DFT results

crystal & system & theory & remark & overall reaction energy per atom removed [eV] \\
\hline
α-AlF3(11-20) & reaction Al* + 3 F* + 3 SiCl4(g) → Al vacancy + AlCl3(g) + 3 SiFCl3(g) at a top Al atom (originally bonded to 5 F), 1.39 nm² cell & RPBE//r2SCAN+rVV10 & r2SCAN+rVV10 missed its lab check on which materials etch & 1.47 \\
fluorinated α-Al2O3(0001), with 15.3 F per nm² & reaction Al* + 3 F* + Hacac(g) → Al vacancy + AlF2(acac)(g) + HF(g) at a top Al atom (originally bonded to 3 O and 3 F), 1.37 nm² cell & r2SCAN+rVV10 & this method missed its lab check on which materials etch & 3.66 \\